Computed values

BaAu$_{2}$O$_{4}$ (Cmmm) by r²SCAN+rVV10 → E$_{form}$ -1.15 eV/atom